Computed values

Task: estimate the mBJ result for SiO2 (silicon(IV) oxide) (space group P6222) (+3.6% [0001]/[11-20] shear strain).
Answer: computed VBM–CBM gap 8.31 eV
As measured, unstrained SiO2 (α-quartz, P3121) has a band gap of 8.9 eV.

Q: What does GW (G0W0 from PBE) give for AlBN2 (space group R3m)?
A: The computed VBM–CBM gap is 4.62 eV.